Formula, Symmetry, Case, Method, Typical spacing from one tantalum atom to the closest other tantalum atom [Å], Typical distance d(Ta–W) to the closest W atom [Å], Typical spacing from one tungsten atom to the closest other tungsten atom [Å]
W, "Im-3m, no. 229", "randomly distributed substitutional Ta on W sites, defect-to-lattice-site ratio 12.0:100", PBEsol, 2.96, 2.73, 2.71